Calculated properties

According to PBEsol on r2SCAN+rVV10 geometries, an unsupported (101) thin film of I41/amd anatase TiO2 with a thickness of 6 metal-atom layers (2×1, bare, 1 Al for Ti and 1 interstitial H per cell (39 Å²), dopants in the cation layer just beneath the outermost one) (remark: the same calculation in r2SCAN+rVV10 missed its lab check) has a segregation energy relative to the film center (negative = favorable) of -0.100 eV per Al.